First-principles data

orthorhombic MgN5Ti4 (Immm, orthorhombic); r2SCAN; heat of formation -1.80 eV/atom